r2SCAN meta-GGA predicts that one Cl atom captured by the C monovacancy in Mo2C (dimolybdenum carbide) (space group Pbcn) (Cl next to 6 Mo) has a shortest Cl-Mo distance of 2.25 Å and a distance of Cl from the nearest ideal C site (a vacated one) of 0.13 Å.